Simulation summary

With HSE06 ΔSCF on r²SCAN+rVV10 geometries, we obtain for a C atom (in C9H17N2O3Ti; bonded to H, O and 2 C; one of 2 alike) of the adsorbed product of the step O-Ti(C5H5)(NMe2)2* + O3 → O-Ti(NMe2)2(C5H5O3)* (earlier: TiCp(NMe2)3 binds at O-H and loses NMe2 as HNMe2) on α-cristobalite SiO$_2$(101) slab with single (Q3) silanols at a coverage of 4.9 nm⁻² (surface concentration Γ = 0.61 nm⁻²) (remark: not checked against measurements; the product may have lower forms) a core-level C 1s binding-energy shift (relative to C bonded to H, 2 C and Ti in gaseous TiCp(NMe2)3) of 2.26 eV.

Calculations on a C atom (bonded to 2 C and O) of intact adsorbed hexafluoroacetylacetone (enol) on bare monoclinic HfO2(001) (coverage 0.95 per nm²) with HSE06 ΔSCF on r²SCAN+rVV10 geometries (remark: not checked against measurements; the surface is metastable, as it has a lower form; at best metastable, as a reacted form is lower; a bond of the surface opens) yield a C 1s binding energy shift relative to C bonded to O and 2 C in gas-phase Hhfac (heavy-atom neighbors at 1.23, 1.43 and 1.54 Å) of -2.04 eV.